Computed values

r²SCAN gives the (100) surface of orthorhombic Cu2GaF6 [Pnnm, orthorhombic] (outermost layer 2 F, subsurface F) a displacement of surface fluorine atoms away from the middle of the slab of -0.38 Å. r2SCAN with HSE06 band edges predicts that a missing O atom in 3R delafossite YCuO2 (remark: further charges may be stable) has a photoluminescence linewidth at room temperature for recombination of a conduction-band electron with the defect in charge state +1 of 0.49 eV.